HSE predicts that HfZrIn in P4/nmm has an energy of formation of -0.16 eV/atom.